Computed values

formula  system  theory  remark  quadrupole coupling C_Q of ¹⁷O [MHz]
a-InGaZnO4 (cooling rate 270 K/ps)  O atom (bonded to 3 Ga and 1 Zn; to 3 Ga without the defect; 3.79 Å from the defect) at an O vacancy (charge 0; the missing O was bonded to 1 In, 2 Ga and 1 Zn; nearest metals In at 1.2 Å, Ga at 1.7 Å, Ga at 2.3 Å, Zn at 2.6 Å and In at 3.6 Å)  HSE06 on r2SCAN geometries  such values missed their lab check; a learned potential made the glass  -4.30